Simulation summary

cubic ordered LaGa0.125Al0.875O3 in Pm-3m was studied in r2SCAN+SOC, where its VB spin splitting equals 0.00 meV, its α (VB spin splitting) equals 0.00 eV Å, its magnitude of the conduction-band spin splitting equals 0.00 meV and its conduction-band spin-splitting coefficient α equals 0.00 eV Å.
Within r2SCAN+SOC, rhombohedral Cs4CdBi2 in R-3m is found to have a VB spin splitting of 0.00 meV, an α (VB spin splitting) of 0.00 eV Å, a magnitude of the conduction-band spin splitting of 0.00 meV and a conduction-band spin-splitting coefficient α of 0.00 eV Å.
orthorhombic Na2SrAl4Si4O16 in Iba2 was studied in r2SCAN+SOC, where its VB spin splitting equals 0.00 meV and its magnitude of the conduction-band spin splitting equals 0.00 meV.
trigonal Cs2KSb2Cl9 in P-3m1 was studied in r2SCAN+SOC, where its VB spin splitting equals 0.00 meV, its α (VB spin splitting) equals 0.00 eV Å, its magnitude of the conduction-band spin splitting equals 0.00 meV and its conduction-band spin-splitting coefficient α equals 0.00 eV Å.
Within r2SCAN+SOC, monoclinic Ba2HgO2Br2 in C2/m is found to have a VB spin splitting of 0.00 meV, an α (VB spin splitting) of 0.00 eV Å, a magnitude of the conduction-band spin splitting of 0.00 meV and a conduction-band spin-splitting coefficient α of 0.00 eV Å.
Within r2SCAN+SOC, triclinic C13H11ClF3NO2 in P-1 is found to have a VB spin splitting of 0.00 meV, an α (VB spin splitting) of 0.00 eV Å, a magnitude of the conduction-band spin splitting of 0.00 meV and a conduction-band spin-splitting coefficient α of 0.00 eV Å.
monoclinic RuAsTe in P21/c was studied in r2SCAN+SOC, where its VB spin splitting equals 0.00 meV, its α (VB spin splitting) equals 0.00 eV Å, its magnitude of the conduction-band spin splitting equals 0.00 meV and its conduction-band spin-splitting coefficient α equals 0.00 eV Å.
tetragonal SrSiP2 in I-42d was studied in r2SCAN+SOC, where its VB spin splitting equals 0.00 meV and its magnitude of the conduction-band spin splitting equals 0.00 meV.
Within r2SCAN+SOC, monoclinic HgC2NH8Br3 in P21/m is found to have a VB spin splitting of 0.00 meV, an α (VB spin splitting) of 0.00 eV Å, a magnitude of the conduction-band spin splitting of 0.00 meV and a conduction-band spin-splitting coefficient α of 0.00 eV Å.
Within r2SCAN+SOC, monoclinic KYTi2O6 in C2/c is found to have a VB spin splitting of 0.00 meV, an α (VB spin splitting) of 0.00 eV Å, a magnitude of the conduction-band spin splitting of 0.00 meV and a conduction-band spin-splitting coefficient α of 0.00 eV Å.
Within r2SCAN+SOC, tetragonal Rb2HgPdCl6 in I4/mmm is found to have a VB spin splitting of 0.00 meV, an α (VB spin splitting) of 0.00 eV Å, a magnitude of the conduction-band spin splitting of 0.00 meV and a conduction-band spin-splitting coefficient α of 0.00 eV Å.
Within r2SCAN+SOC, Na3As-type Na3P is found to have a VB spin splitting of 0.00 meV, an α (VB spin splitting) of 0.00 eV Å, a magnitude of the conduction-band spin splitting of 0.00 meV and a conduction-band spin-splitting coefficient α of 0.00 eV Å.
GaSeF in Pnnm was studied in r2SCAN+SOC, where its VB spin splitting equals 0.00 meV, its α (VB spin splitting) equals 0.00 eV Å, its magnitude of the conduction-band spin splitting equals 0.00 meV and its conduction-band spin-splitting coefficient α equals 0.00 eV Å.
KScGeS4 in P21/m was studied in r2SCAN+SOC, where its VB spin splitting equals 0.00 meV, its α (VB spin splitting) equals 0.00 eV Å, its magnitude of the conduction-band spin splitting equals 0.00 meV and its conduction-band spin-splitting coefficient α equals 0.00 eV Å.
Within r2SCAN+SOC, Ba2Nb2O7 in Cmc21 is found to have a VB spin splitting of 1 meV, a magnitude of the conduction-band spin splitting of 0.00 meV and a conduction-band spin-splitting coefficient α of 0.06 eV Å.
triclinic C26H30N8O6S2 in P-1 was studied in r2SCAN+SOC, where its VB spin splitting equals 0.00 meV, its α (VB spin splitting) equals 0.00 eV Å, its magnitude of the conduction-band spin splitting equals 0.00 meV and its conduction-band spin-splitting coefficient α equals 0.00 eV Å.
Within r2SCAN+SOC, orthorhombic Cs2Pd3Se4 in Fmmm is found to have a VB spin splitting of 0.00 meV, an α (VB spin splitting) of 0.00 eV Å, a magnitude of the conduction-band spin splitting of 0.00 meV and a conduction-band spin-splitting coefficient α of 0.00 eV Å.
orthorhombic RbYZnSe3 in Cmcm was studied in r2SCAN+SOC, where its VB spin splitting equals 0.00 meV, its α (VB spin splitting) equals 0.00 eV Å, its magnitude of the conduction-band spin splitting equals 0.00 meV and its conduction-band spin-splitting coefficient α equals 0.00 eV Å.
Zn3V2O8 in Cmce was studied in r2SCAN+SOC, where its VB spin splitting equals 0.00 meV, its α (VB spin splitting) equals 0.00 eV Å, its magnitude of the conduction-band spin splitting equals 0.00 meV and its conduction-band spin-splitting coefficient α equals 0.00 eV Å.
Within r2SCAN+SOC, tetragonal FrPb2Cl5 in I4/mcm is found to have a VB spin splitting of 0.00 meV, an α (VB spin splitting) of 0.00 eV Å, a magnitude of the conduction-band spin splitting of 0.00 meV and a conduction-band spin-splitting coefficient α of 0.00 eV Å.
Within r2SCAN+SOC, Cs2PdBrCl3 in Amm2 is found to have a VB spin splitting of 0.00 meV and a magnitude of the conduction-band spin splitting of 0.00 meV.
cubic Na6BaI8 in Fm-3m was studied in r2SCAN+SOC, where its VB spin splitting equals 0.00 meV, its α (VB spin splitting) equals 0.00 eV Å, its magnitude of the conduction-band spin splitting equals 0.00 meV and its conduction-band spin-splitting coefficient α equals 0.00 eV Å.
Within r2SCAN+SOC, LiAcOBr2 in P4/nmm is found to have a VB spin splitting of 0.00 meV, an α (VB spin splitting) of 0.00 eV Å, a magnitude of the conduction-band spin splitting of 0.00 meV and a conduction-band spin-splitting coefficient α of 0.00 eV Å.
Within r2SCAN+SOC, titanite-type CaSi2O5 is found to have a VB spin splitting of 0.00 meV, an α (VB spin splitting) of 0.00 eV Å, a magnitude of the conduction-band spin splitting of 0.00 meV and a conduction-band spin-splitting coefficient α of 0.00 eV Å.